Computed values

DFT (PBE) gives Fe5Ni2 in #12 a d_min(Fe–first shell) of 2.429 Å and a maximum distance from Fe to its first-shell neighbors of 3.026 Å.
DFT (PBEsol) gives FeNi3B4 in #8 a d_min(Fe–first shell) of 2.048 Å and a maximum distance from Fe to its first-shell neighbors of 2.146 Å.
DFT (PBE) predicts that MnFe2Ni3 in #10 has a d_min(Fe–first shell) of 2.437 Å and a maximum distance from Fe to its first-shell neighbors of 2.624 Å.